Computed values

According to r²SCAN+rVV10, wurtzite GaN with Sr on 4.17% of the cation sites and Hf on 4.17% of the cation sites (stress-free, one quasi-random Ga44Sr2Hf2N48 cell) (remark: this method missed its lab check) has an in-plane optical dielectric constant (perpendicular to c) of 5.57 and an ion-clamped dielectric constant parallel to c of 5.75. According to LAK on r²SCAN geometries, an In atom (neighbours O at 2.11, 2.13, 2.13, 2.28, 2.32 and 2.38 Å; nearest metal Ga at 3.06 Å; 5.18 Å from the defect) at an O vacancy (charge +1; the missing O was bonded to 1 In, 1 Ga and 1 Zn; nearest metals Ga at 1.8 Å, Zn at 1.9 Å, In at 2.4 Å, Zn at 3.3 Å and Zn at 3.4 Å) in amorphous mixed oxide of indium, gallium and zinc in the atomic proportions 2:1:2 (remark: not checked against measurements; a learned potential made the glass; the isotropic part lacks core polarization; this form is never the stable one in HSE06) has an isotropic hyperfine interaction with the indium-115 nucleus of 28.8 MHz, a principal ¹¹⁵In hyperfine coupling constant of least magnitude of 27.7 MHz, an intermediate-magnitude principal value of the ¹¹⁵In hyperfine tensor of 27.9 MHz and a ¹¹⁵In HFCC (largest-magnitude principal component) of 30.7 MHz. According to HISS, Cl on O's site in amorphous Ga2O3 (remark: a learned potential made the glass; not checked against measurements) has a standard deviation across sites of the reaction energy ΔE for V_O (q = 0) + ½Cl<sub>2</sub> → filled vacancy (q = +1) at E<sub>F</sub> = E<sub>CBM</sub> of 0.47 eV and a standard deviation across sites of the reaction energy ΔE for V_O (q = +2) + ½Cl<sub>2</sub> → filled vacancy (q = +1) at E<sub>F</sub> = E<sub>CBM</sub> of 1.07 eV. At the RPBE level, Cl substitutionals on Ti sites at the (113) TB in C54 TiSi<sub>2</sub> (solute coverage 1.4 nm⁻², axes a < b < c) (remark: not checked against measurements) shows an energy of segregation from the same kind of site in bulk TiSi<sub>2</sub> to the most stable site (negative if bound) of -2.82 eV. At the HSE06 level, interstitial Zn in zinc-blende SiGe (space group F-43m) (an ordered alloy, net spin 0 μB at charge +2 and 1 μB at charge +1) shows a double donor level (2+/+) above E<sub>v</sub> of 0.15 eV and a double donor level (2+/+) below E<sub>c</sub> of 0.94 eV. According to rev-vdW-DF2 + harmonic transition-state theory, N in-diffusion at Ni/Si-terminated NiSi(111) (axes b < a < c, the most weakly bound atom of an adsorbed layer of 5.2 N atoms/nm² (4 per cell), with the others left on the surface, from its most stable site on the surface to that up to 2.15 Å deep) (remark: not checked against measurements; the layer reconstructs the surface, and other reconstructions may be lower) has a log10 k (k in s⁻¹) at 200 °C of -9.7, a log10 k (k in s⁻¹) at 300 °C of -5.7 and a log10 k (k in s⁻¹) at 400 °C of -3.0. At the DD-PBE0 on HSE06 geometries level, a Ge-vacancy complex (GeSi–VSi) in diamond cubic silicon (charge -1, spin 3/2, about C3v symmetry, nucleus: Si with 3 Si at 2.35 to 2.37 Å and 1 Ge at 2.44 Å, 4.37 Å from the atom with the most spin, mean of 3 alike) (remark: the ground state is unsure) shows a ∫(ρ↑ − ρ↓) dV over the atom's Voronoi cell of 0.068 electrons. According to transition-state theory on rev-vdW-DF2//r²SCAN+rVV10, the reaction RuO4 → RuO3* + O* at a full inhibitor layer of methanethiol (bound by MeSH → CH3S* + ½ H2; 6.1 per nm²) on bare Cu(111) (1.48 nm² cell, gas at 10 Pa) (remark: not checked against measurements; the adsorbed precursor is ionized, so this holds only at about one per cell; with estimated vibrations) has a log10 of net reaction events per site per second at 150 °C, disregarding competing reactions of 1.5, a log10 of net reaction events per site per second at 250 °C, disregarding competing reactions of -1.1 and a log10 of net reaction events per site per second at 350 °C, disregarding competing reactions of -2.9. According to ωB97X-D3(BJ), gaseous Al(CH2SiMe3)Cl2⁺ (doublet, rearranged, cation of: dichloro(trimethylsilylmethyl)aluminium) has a vibrational zero-point energy of 3.826 eV. At the RPBE//rev-vdW-DF2 level, SiCl4 adsorbed on Si-terminated tetragonal MoSi2(112) (remark: the same calculation in rev-vdW-DF2 missed its lab check) shows a surface binding energy of the adsorbate, E<sub>b</sub> (negative if bound) of 0.23 eV and an energy of formation from HCl(g), SiH<sub>4</sub>(g) and H<sub>2</sub>(g) of -2.52 eV. According to PBE0-D3(BJ)//ωB97X-D3(BJ), the gas-phase dissociation SiMe(OEt)3 → SiMe(OEt)2 + OEt (remark: not checked against measurements; a structure keeps a stray imaginary mode) has a 0 K bond dissociation energy of 4.91 eV. According to r2SCAN, a pair made of a Ba substitutional on Hf and a Si substitutional on Hf (BaHf–SiHf) in monoclinic hafnium oxide (charge -2, C1 symmetry, local vibrational mode: the 2nd highest of 2, mainly a stretch of O-Si) has a mode kinetic energy fraction on O at 1.64 Å from the defect's Si of 0.54 and a kinetic energy distribution (KED) fraction for the Si atom in the defect of 0.31. At the B2GP-PLYP-D3(BJ)//ωB97X-D3(BJ) level, gaseous Mo(C2H4)(CO)⁻ (doublet, anion of: carbonyl(ethylene)molybdenum) (remark: a ground state's spin is unsure) shows an electronic energy of the sextet relative to the doublet of 0.46 eV and a ΔE<sub>el</sub>(doublet → quartet) of 0.47 eV. At the B3LYP-D4/C-PCM with no outer waters level, [Cu(CO<sub>3</sub>)(H<sub>2</sub>O)<sub>2</sub>]⁻ in aqueous solution (T-shaped, singlet, ligand bound by 1 O; ligand, in any protonation state: carbonate) shows an internuclear distance between the most positively charged H and the O bonded to it of 0.972 Å, a ZPE of 167.6 kJ mol⁻¹ and a co-ordination number of the copper centre of 3. According to r²SCAN+rVV10//rev-vdW-DF2, the reaction CH3C(C)O* → CH3CC* + O* on Ru/Si-terminated CsCl-type RuSi(110) (remark: not checked against measurements) has a Δ<sub>r</sub>E for separately adsorbed species of -0.20 eV. At the LC-ωPBE-D3(BJ)/SMD//B3LYP-D4 level, H₃O⁺-assisted hydrolysis of the Nb–N bond of NbO(OH)₂-NHNbO(OH)₂ (a model cluster for the oxidized niobium nitride surface) in water (3 further explicit waters, etchant at 1 mol/L, hydrolysis) (remark: this method missed its lab check; no saddle was found, so a constrained structure stands in for it; includes the metal's uptake of water; the metal may hold too few waters; forms with a further bridge, which can be much lower, were left out) shows a Gibbs free energy of activation for Nb–N bond cleavage at 25 °C relative to the separated reactants of -33.9 kJ mol⁻¹.